First-principles data

We ran SevenNet-l3i5 (machine-learned potential) on Bi substituting for Hg in Mg2CdHgSe4 in I-42m (1 in 4) and found that its ΔE_sub is 0.33 eV.

When Ba4 Se1 Te3 in Im3̄m, cubic is calculated with DFT-LDA (remark: doubtful: it includes the strain energy of another functional's geometry), the mixing energy relative to BaTe and BaSe in the Pm3̄m structure is 14.90 meV/atom.

When a neutral vacancy on the tantalum sublattice (V_Ta) in a sheet of Ni1 S6 Ta2 (27 atoms per supercell, pure elements as reference) is calculated with HSE (remark: doubtful: it includes the strain energy of another functional's geometry), the defect formation enthalpy ΔHf is 7.07 eV.

We ran PET-MAD-S 1.6 (machine-learned potential) on the (100) surface of BaIrSnGe in P4/nmm (10.5 Å film) and found that its γ_surf is 0.71 J/m2.